First-principles data

formula	symmetry	system	functional	remark	result
molybdenite (MoS₂)	P6₃/mmc, hexagonal	pair made of a carbon dopant on a sulfur site and a selenium dopant on a sulfur site (CS–SeS), 2H polytype, at the measured lattice, charge 0, atom: Mo with 1 C at 2.02 Å, 4 S at 2.40 to 2.41 Å and 1 Se at 2.55 Å, 2.0 Å from the defect	r2SCAN ΔSCF	such values missed their lab check, which had only other elements	Mo 3d binding energy shift with respect to the pristine bulk -0.22 eV; initial-state Mo 3d binding-energy shift with respect to the pristine crystal -0.24 eV; core-hole screening component of the molybdenum 3d XPS chemical shift vs. the defect-free crystal 0.02 eV
sapphire (Al₂O₃)	-	pair made of a gallium dopant on an aluminum site and a native oxygen interstitial (Ga_Al–Oᵢ), charge +1, spin 1/2, about C1 symmetry, nucleus: Al with 6 O at 1.76 to 1.96 Å, 1.77 Å from the atom with the most spin	DD-PBE0 on HSE06 geometries	-	aluminum-27 nuclear quadrupole coupling eQV_zz/h -11.0 MHz; ∫(ρ↑ − ρ↓) dV over the atom's Voronoi cell -0.004 electrons